When the reaction O-H* + HfCl4 → O-HfCl3* + HCl at a full inhibitor layer of dichlorodimethylsilane (bound by SiMe2Cl2 + H* → SiC2H6Cl* + HCl; 3.3 per nm²), less one molecule per cell, on amorphous HfO2 with 6.7 OH per 100 Å² of surface (1.19 nm² cell) is calculated with ωB97M-V//r2SCAN+rVV10 (remark: not checked against measurements; one patch of a glass that a learned potential made), the apparent barrier (transition state vs. separated reactants) is -0.14 eV, the surface reaction barrier starting from the adsorbed state is 1.27 eV, the ΔE_TS, inhibited minus uninhibited surface, each at its best site is 1.47 eV, the energy of the adsorbed products relative to the separated reactants is -0.42 eV and the overall energy change of reaction from isolated reactants to isolated products is -0.37 eV.